DFT results

1. zeta-Nb2O5, Ru interstitial (Ru_i): HSE06 hybrid DFT (remark: a lower state may be missing; this method missed its lab check on levels) classical barrier for nonradiative electron capture in the +4 charge state 0.53 eV